Calculated properties

According to GGA-PBEsol, In$_{3}$Ga$_{2}$Sb$_{5}$ [I$\bar{4}$m2] (remark: without LO-TO splitting) has a highest Γ-point phonon frequency of 207 cm⁻¹. At the SevenNet-0 (machine-learned potential) level, Ir$_{8}$Ni [I4/mmm] (remark: without LO-TO splitting) shows a highest Γ-point phonon frequency of 171 cm⁻¹. At the GGA-PBEsol level, Sr$_{3}$MgIn$_{2}$ [P4/mmm] (remark: without LO-TO splitting) shows a highest Γ-point phonon frequency of 162 cm⁻¹. At the GGA-PBEsol level, VMo$_{2}$C$_{2}$ [R$\bar{3}$m] (remark: without LO-TO splitting) shows a highest Γ-point phonon frequency of 707 cm⁻¹. At the GGA-PBEsol level, Zr$_{2}$ZnIn [I4/mmm] (remark: without LO-TO splitting) shows a highest Γ-point phonon frequency of 214 cm⁻¹. According to GGA-PBEsol, RbKCdO$_{2}$ [I4mm] (remark: without LO-TO splitting) has a highest Γ-point phonon frequency of 634 cm⁻¹. According to GGA-PBEsol, Y$_{4}$N$_{2}$Te$_{3}$ [C2/m] (remark: without LO-TO splitting) has a highest Γ-point phonon frequency of 627 cm⁻¹. According to GGA-PBEsol, BaAg$_{3}$Sb$_{2}$ [C2/m] (remark: without LO-TO splitting) has a highest Γ-point phonon frequency of 162 cm⁻¹. At the GGA-PBEsol level, Sr2AgZn [P4/mmm] (remark: without LO-TO splitting) shows a highest Γ-point phonon frequency of 124 cm⁻¹. At the GGA-PBEsol level, TiAl$_{8}$ [I4/mmm] (remark: without LO-TO splitting) shows a highest Γ-point phonon frequency of 296 cm⁻¹. According to MACE-MPA-0 (machine-learned potential), Al$_{4}$PAsSb$_{2}$ [Cm] (remark: without LO-TO splitting) has a highest Γ-point phonon frequency of 383 cm⁻¹. According to PET-OMat-S (machine-learned potential), Sr$_{6}$InAl [I4/mmm] (remark: without LO-TO splitting) has a highest Γ-point phonon frequency of 137 cm⁻¹. According to GGA-PBEsol, Ti$_{4}$IrAu [P4/mmm] (remark: without LO-TO splitting) has a highest Γ-point phonon frequency of 337 cm⁻¹. According to MACE-MPA-0 (machine-learned potential), WRh$_{4}$Pt$_{4}$ [I4/mmm] (remark: without LO-TO splitting) has a highest Γ-point phonon frequency of 195 cm⁻¹. At the EAM (force field) level, μ-Ta$_{7}$Ni$_{6}$ (remark: without LO-TO splitting) shows a highest Γ-point phonon frequency of 337 cm⁻¹. According to GGA-PBEsol, LaCu$_{2}$GaSn [P4/nmm] (remark: without LO-TO splitting) has a highest Γ-point phonon frequency of 217 cm⁻¹. At the SevenNet-l3i5 (machine-learned potential) level, Ba2PdSe [R-3m] (remark: without LO-TO splitting) shows a highest Γ-point phonon frequency of 100 cm⁻¹. According to GGA-PBEsol, Ag$_{6}$Cu [R$\bar{3}$m] (remark: without LO-TO splitting) has a highest Γ-point phonon frequency of 210 cm⁻¹. According to GGA-PBEsol, AgAl$_{8}$ [I4/mmm] (remark: without LO-TO splitting) has a highest Γ-point phonon frequency of 293 cm⁻¹. According to SevenNet-0 (machine-learned potential), Sc$_{2}$NiAl$_{4}$Si$_{2}$ [I4/mmm] (remark: without LO-TO splitting) has a highest Γ-point phonon frequency of 327 cm⁻¹. At the GGA-PBEsol level, Ti3RuPd4 [P4/mmm] (remark: without LO-TO splitting) shows a highest Γ-point phonon frequency of 303 cm⁻¹. According to r²SCAN, BaTeSe$_{2}$ [C2/c] (remark: without LO-TO splitting) has a highest Γ-point phonon frequency of 220 cm⁻¹. According to MACE-MPA-0 (machine-learned potential), V$_{8}$AlGe$_{2}$ [C2/m] (remark: without LO-TO splitting) has a highest Γ-point phonon frequency of 327 cm⁻¹. According to PET-OMat-S (machine-learned potential), HgZn$_{4}$S$_{3}$Te$_{2}$ [Cm] (remark: without LO-TO splitting) has a highest Γ-point phonon frequency of 301 cm⁻¹. According to PET-OMAD-S (machine-learned potential), AuSn4Sb [C2/c] (remark: without LO-TO splitting) has a highest Γ-point phonon frequency of 172 cm⁻¹. According to PET-OMat-S+D3(BJ) (machine-learned potential), In3GaTe2Se2 [Pm] (remark: without LO-TO splitting) has a highest Γ-point phonon frequency of 240 cm⁻¹. At the PET-OMAD-S (machine-learned potential) level, Cs$_{2}$PdS$_{2}$ [Cmc2$_{1}$] (remark: without LO-TO splitting) shows a highest Γ-point phonon frequency of 315 cm⁻¹. According to LDA, FeNiTe [P$\bar{3}$m1] (remark: without LO-TO splitting) has a highest Γ-point phonon frequency of 276 cm⁻¹. At the PET-OMat-S+D3(BJ) (machine-learned potential) level, Ga$_{5}$As$_{4}$Sb [I$\bar{4}$] (remark: without LO-TO splitting) shows a highest Γ-point phonon frequency of 260 cm⁻¹. According to MACE-MPA-0 (machine-learned potential), BaCa2Mg2In2 [R-3m] (remark: without LO-TO splitting) has a highest Γ-point phonon frequency of 209 cm⁻¹. According to SevenNet-l3i5 (machine-learned potential), Hf$_{3}$RhCo$_{2}$ [P4/mmm] (remark: without LO-TO splitting) has a highest Γ-point phonon frequency of 154 cm⁻¹. At the GGA-PBEsol level, Sc2TeSe [R-3m] (remark: without LO-TO splitting) shows a highest Γ-point phonon frequency of 257 cm⁻¹.